Simulation summary

Crystal, Symmetry, System, Functional, Calculated band-gap energy [eV]
tetragonal La3N3Ni2Sb2, I4/mmm, -, HSE06, 0.00
Ti5In4Al, P4/mmm, "(110) surface, 8.3 Å film", HSE12s, 0.00
tetragonal Co4Ni4PdPt4, I4/m, -, optPBE-vdW, 0.00
orthorhombic N2TaY, Pnma, "(010) face, t_film = 4.8 Å", HSE06, 0.00